PBEsol on HSE06 geometries predicts that Cr on Zr's site in monoclinic ZrO2 [P21/c] (charge -1, spin 3/2, about C1 symmetry, nucleus: Zr with 7 O at 2.05 to 2.31 Å, 3.3 Å from the atom with the most spin) (remark: not checked against measurements) has a quadrupole interaction constant eQV_zz/h for zirconium-91 of -28.1 MHz.